DFT results

Bi2CaZr (space group R-3m) by r²SCAN+rVV10 -> bare plasma frequency ωpl 2.57 eV, Fermi-surface rms average of vF 5.96 ×10⁵ m/s, product of resistivity and mean free path 45.8 ×10⁻¹⁶ Ω m², ωp,min 2.05 eV, largest intraband plasma frequency 2.79 eV, best-axis ρλ 39.3 ×10⁻¹⁶ Ω m²
Fr2CuCrS4 (space group Fddd) by r²SCAN+rVV10 -> bare plasma frequency ωpl 0.91 eV, Fermi-surface rms average of vF 1.37 ×10⁵ m/s, product of resistivity and mean free path 93.2 ×10⁻¹⁶ Ω m², ωp,min 0.48 eV, largest intraband plasma frequency 1.34 eV, best-axis ρλ 52.4 ×10⁻¹⁶ Ω m²